Calculated properties

crystal; space group; case; theory; remark; result
diffusion of the interstitial B along the coincidence interface of tetragonal WSi2(110) with Ti-terminated TiN(111); -; 4:9 heterointerface supercell, azimuthal angle 0.2°, misfit strain of 1.2% and 0.4% accommodated in TiN; PBEsol; "the same calculation in r2SCAN missed its lab check; an idealized interface"; energy of the defect at the boundary minus that of the same defect in bulk WSi2 -2.13 eV
SiO2 on the {0001} faces of 4H-SiC; -; "Si atom (bonded to 1 O at 1.66 Å and 2 C at 1.88 Å; 1.8 Å from the defect's centre; 0.9 Å into the 4H-SiC from the interface at the Si face (0001) of 4H-SiC) at a C vacancy (charge 0; 1.3 Å into the 4H-SiC from the interface at the Si face (0001) of 4H-SiC) in a stack"; r2SCAN ΔSCF on HSE06 geometries; "atoms' shifts narrowly missed their lab check; one small model of the interface; atoms move off their sites; the frozen core made Si's shifts 12% too large in test molecules"; EB(Si 2p, with defect) − EB(Si 2p, same atom without defect) -0.28 eV
amorphous In-Ga oxide (In:Ga = 1:1); -; "Ga atom (bonded to 4 O; 3.87 Å from the defect) at an O vacancy holding one H (charge +1; as H on metal; the missing O was bonded to 2 In and 2 Ga; nearest metals Ga at 2.1 Å, In at 2.2 Å, Ga at 2.4 Å, In at 2.9 Å and In at 3.4 Å)"; r²SCAN; "such values missed their lab check; a learned potential made the glass; the structure isn't a minimum in HSE06; the sign means little, as η is near 1"; "⁷¹Ga quadrupolar coupling constant C_Q -19.8 MHz; EFG asymmetry parameter η 0.94"
cubic iridium; Fm-3m, no. 225; free-standing 1.52 nm diameter [111] nanowire, temperature 300 K, axial current flow, 85 atoms in the 1D unit cell; PBEsol on rescaled r2SCAN geometries; not checked against measurements; "ballistic conductance at E − EF = -0.2 eV 13.6 G₀; ballistic conductance at E − EF = -0.1 eV 12.7 G₀; ballistic conductance at E − EF = +0.1 eV 13.0 G₀; ballistic conductance at E − EF = +0.2 eV 14.4 G₀"